| compound | case | functional | remark | net Mo gain per ALD cycle at a substrate temperature of 200 °C [atoms/nm²] | net Mo gain per ALD cycle at a substrate temperature of 300 °C [atoms/nm²] | net Mo gain per ALD cycle at a substrate temperature of 400 °C [atoms/nm²] |
|---|---|---|---|---|---|---|
| thermal ALD cycle Mo(CO)6 / purge / H2O / purge for Mo on Mo(110) | doses: 10 Pa for 2 s then 100 Pa for 10 s, with 5 s purges | a mean-field microkinetic model on r²SCAN+rVV10//rev-vdW-DF2 (worse than guessing on published processes) | this model missed its lab check; the model has no sink for the precursor's carbon, so any that stays limits growth; saturation is unsure, as dense layers rebuild the surface; unlimited, CVD-like growth from an endless supply of gas, with solid C favoured | 5.2 | 1500 | 100000 |